Computed values

With binary-encounter-Bethe (BEB) theory on Hartree-Fock orbitals with an ωB97M-V threshold, we obtain for gaseous ZnCl(NiPr2) (name: chloro(diisopropylamido)zinc) (remark: not checked against measurements) an electron-impact ionization rate coefficient (Maxwellian electrons, kT = 2 eV) of 6.2e-16 m³/s, an electron-impact ionization rate coefficient (Maxwellian electrons, kT = 3 eV) of 4.4e-15 m³/s, an electron-impact ionization rate coefficient (Maxwellian electrons, kT = 5 eV) of 2.8e-14 m³/s and an electron-impact ionization rate coefficient (Maxwellian electrons, kT = 10 eV) of 1.5e-13 m³/s.
Calculations on gaseous MoO2H2 (name: dihydridodioxomolybdenum) with binary-encounter-Bethe (BEB) theory on Hartree-Fock orbitals with an ωB97M-V threshold (remark: not checked against measurements; Hartree-Fock's electronic state may differ from DFT's) yield an electron-impact ionization rate coefficient (Maxwellian electrons, kT = 2 eV) of 5.7e-17 m³/s, an electron-impact ionization rate coefficient (Maxwellian electrons, kT = 3 eV) of 7e-16 m³/s, an electron-impact ionization rate coefficient (Maxwellian electrons, kT = 5 eV) of 6.2e-15 m³/s and an electron-impact ionization rate coefficient (Maxwellian electrons, kT = 10 eV) of 4e-14 m³/s.
With binary-encounter-Bethe (BEB) theory on Hartree-Fock orbitals with an ωB97M-V threshold, we obtain for gaseous CHBr3 (name: tribromomethane) (remark: not checked against measurements) an electron-impact ionization rate coefficient (Maxwellian electrons, kT = 2 eV) of 3.5e-16 m³/s, an electron-impact ionization rate coefficient (Maxwellian electrons, kT = 3 eV) of 3.1e-15 m³/s, an electron-impact ionization rate coefficient (Maxwellian electrons, kT = 5 eV) of 2.1e-14 m³/s and an electron-impact ionization rate coefficient (Maxwellian electrons, kT = 10 eV) of 1e-13 m³/s.
Calculations on gaseous AlF3(py) (name: trifluoro(pyridine)aluminium) with binary-encounter-Bethe (BEB) theory on Hartree-Fock orbitals with an ωB97M-V threshold (remark: not checked against measurements) yield an electron-impact ionization rate coefficient (Maxwellian electrons, kT = 2 eV) of 1.2e-16 m³/s, an electron-impact ionization rate coefficient (Maxwellian electrons, kT = 3 eV) of 1.3e-15 m³/s, an electron-impact ionization rate coefficient (Maxwellian electrons, kT = 5 eV) of 1.1e-14 m³/s and an electron-impact ionization rate coefficient (Maxwellian electrons, kT = 10 eV) of 7.5e-14 m³/s.
Calculations on gaseous SiH3(SMe) (name: (methanethiolato)silane) with binary-encounter-Bethe (BEB) theory on Hartree-Fock orbitals with an ωB97M-V threshold (remark: not checked against measurements) yield an electron-impact ionization rate coefficient (Maxwellian electrons, kT = 2 eV) of 3.5e-16 m³/s, an electron-impact ionization rate coefficient (Maxwellian electrons, kT = 3 eV) of 2.7e-15 m³/s, an electron-impact ionization rate coefficient (Maxwellian electrons, kT = 5 eV) of 1.7e-14 m³/s and an electron-impact ionization rate coefficient (Maxwellian electrons, kT = 10 eV) of 8.2e-14 m³/s.
Calculations on gaseous TeCl(OMe) (name: chloro(methoxo)tellurium) with binary-encounter-Bethe (BEB) theory on Hartree-Fock orbitals with an ωB97M-V threshold (remark: not checked against measurements) yield an electron-impact ionization rate coefficient (Maxwellian electrons, kT = 2 eV) of 5e-16 m³/s, an electron-impact ionization rate coefficient (Maxwellian electrons, kT = 3 eV) of 3.3e-15 m³/s, an electron-impact ionization rate coefficient (Maxwellian electrons, kT = 5 eV) of 1.9e-14 m³/s and an electron-impact ionization rate coefficient (Maxwellian electrons, kT = 10 eV) of 8.8e-14 m³/s.
With binary-encounter-Bethe (BEB) theory on Hartree-Fock orbitals with an ωB97M-V threshold, we obtain for gaseous MgEt2 (name: diethylmagnesium) (remark: not checked against measurements) an electron-impact ionization rate coefficient (Maxwellian electrons, kT = 2 eV) of 7e-16 m³/s, an electron-impact ionization rate coefficient (Maxwellian electrons, kT = 3 eV) of 4.5e-15 m³/s, an electron-impact ionization rate coefficient (Maxwellian electrons, kT = 5 eV) of 2.5e-14 m³/s and an electron-impact ionization rate coefficient (Maxwellian electrons, kT = 10 eV) of 1.2e-13 m³/s.
Calculations on gaseous (CF3)2CO (name: hexafluoroacetone) with binary-encounter-Bethe (BEB) theory on Hartree-Fock orbitals with an ωB97M-V threshold (remark: not checked against measurements) yield an electron-impact ionization rate coefficient (Maxwellian electrons, kT = 2 eV) of 2.5e-17 m³/s, an electron-impact ionization rate coefficient (Maxwellian electrons, kT = 3 eV) of 3.3e-16 m³/s, an electron-impact ionization rate coefficient (Maxwellian electrons, kT = 5 eV) of 3.7e-15 m³/s and an electron-impact ionization rate coefficient (Maxwellian electrons, kT = 10 eV) of 3.4e-14 m³/s.
With binary-encounter-Bethe (BEB) theory on Hartree-Fock orbitals with an ωB97M-V threshold, we obtain for gaseous CBr2I2 (name: dibromodiiodomethane) (remark: not checked against measurements) an electron-impact ionization rate coefficient (Maxwellian electrons, kT = 2 eV) of 8.1e-16 m³/s, an electron-impact ionization rate coefficient (Maxwellian electrons, kT = 3 eV) of 6.1e-15 m³/s, an electron-impact ionization rate coefficient (Maxwellian electrons, kT = 5 eV) of 3.6e-14 m³/s and an electron-impact ionization rate coefficient (Maxwellian electrons, kT = 10 eV) of 1.6e-13 m³/s.
Calculations on gaseous ZrCl(NH2) (name: amidochlorozirconium) with binary-encounter-Bethe (BEB) theory on Hartree-Fock orbitals with an ωB97M-V threshold (remark: not checked against measurements; Hartree-Fock's electronic state may differ from DFT's; a ground state's spin is unsure) yield an electron-impact ionization rate coefficient (Maxwellian electrons, kT = 2 eV) of 1.1e-15 m³/s, an electron-impact ionization rate coefficient (Maxwellian electrons, kT = 3 eV) of 5.4e-15 m³/s, an electron-impact ionization rate coefficient (Maxwellian electrons, kT = 5 eV) of 2.4e-14 m³/s and an electron-impact ionization rate coefficient (Maxwellian electrons, kT = 10 eV) of 9.6e-14 m³/s.
Calculations on gaseous Si(NMe2)(OMe)3 (name: (dimethylamino)trimethoxysilane) with binary-encounter-Bethe (BEB) theory on Hartree-Fock orbitals with an ωB97M-V threshold (remark: not checked against measurements) yield an electron-impact ionization rate coefficient (Maxwellian electrons, kT = 2 eV) of 4.2e-16 m³/s, an electron-impact ionization rate coefficient (Maxwellian electrons, kT = 3 eV) of 3.3e-15 m³/s, an electron-impact ionization rate coefficient (Maxwellian electrons, kT = 5 eV) of 2.3e-14 m³/s and an electron-impact ionization rate coefficient (Maxwellian electrons, kT = 10 eV) of 1.3e-13 m³/s.
Calculations on gaseous GeH2Br2 (name: dibromogermane) with binary-encounter-Bethe (BEB) theory on Hartree-Fock orbitals with an ωB97M-V threshold (remark: not checked against measurements) yield an electron-impact ionization rate coefficient (Maxwellian electrons, kT = 2 eV) of 2.9e-16 m³/s, an electron-impact ionization rate coefficient (Maxwellian electrons, kT = 3 eV) of 2.7e-15 m³/s, an electron-impact ionization rate coefficient (Maxwellian electrons, kT = 5 eV) of 1.8e-14 m³/s and an electron-impact ionization rate coefficient (Maxwellian electrons, kT = 10 eV) of 9.1e-14 m³/s.